α-Al2O3 in R-3c, Nb on Al's site, charge -1, spin 3/2, about C3 symmetry, nucleus: Al with 6 O at 1.79 to 2.01 Å, 3.24 Å from the atom with the most spin, mean of 3 alike | HSE06 (remark: the isotropic part lacks core polarization) | isotropic ²⁷Al hyperfine coupling a 4.53 MHz | axial ²⁷Al hyperfine coupling b (A∥ = a + 2b) 0.50 MHz
wurtzite aluminum nitride, B_{Al}–B_{Al} pair, charge +1, spin 1/2, about C1 symmetry, nucleus: Al with 4 N at 1.87 to 1.94 Å, 1.94 Å from the atom with the most spin | HSE06 (remark: the isotropic part lacks core polarization) | isotropic ²⁷Al hyperfine coupling a -27.2 MHz | axial ²⁷Al hyperfine coupling b (A∥ = a + 2b) 0.84 MHz